| Formula | Space group | Functional | Highest spin moment of any atom [μB] |
|---|---|---|---|
| cubic EuRhGe | No. 198 | PBE+U | 6.740 |